tetragonal InNi6Mn (space group P4/mmm) by r2SCAN + SOC => spin magnetization μ₀M 0.80 T
monoclinic VCe2Na3Se6 (space group C2/m) by r2SCAN+rVV10 => cerium 5d density of states at the Fermi energy per eV per cerium atom 0.032, cerium 4f density of states at the Fermi energy per eV per cerium atom 4.93, vanadium 3d density of states at the Fermi energy per eV per vanadium atom 2.54, selenium 4p density of states at the Fermi energy per eV per selenium atom 0.060
tetragonal Rh2BaSi2 (space group I4/mmm) by r²SCAN => E_f -0.94 eV/atom
hexagonal AlHf3B8 (space group P6/mmm) by r²SCAN => free-carrier plasma frequency 4.05 eV, rms Fermi velocity ⟨v_F²⟩^(1/2) 6.94 ×10⁵ m/s, interconnect figure of merit ρλ 22.4 ×10⁻¹⁶ Ω m², minimum plasma frequency 3.57 eV, maximum Drude plasma frequency 4.26 eV, electrical resistivity times electron mean free path (ρ·λ) for transport along the best axis 19.6 ×10⁻¹⁶ Ω m²
hexagonal In3Hf4 (space group P6/mmm) by r²SCAN => reflectivity for light of wavelength 450 nm 51 %, reflectivity for light of wavelength 550 nm 55 %, reflectivity for light of wavelength 633 nm 50 %, reflectivity for light of wavelength 650 nm 50 %
hexagonal Zn3Fe2Hf3 (space group P-62m) by r²SCAN => stiffness matrix element C11 190 GPa, stiffness matrix element C12 70.9 GPa, stiffness matrix element C13 96.0 GPa, stiffness matrix element C33 156 GPa, stiffness matrix element C44 78.7 GPa
hexagonal In3RhMg2 (space group P63/mmc) by r²SCAN => g(EF) 0.37 per eV per atom
orthorhombic VYB4 (space group Pbam) by r²SCAN => real permittivity ε′ at 633 nm 6.0, imaginary part of the dielectric function at 633 nm 17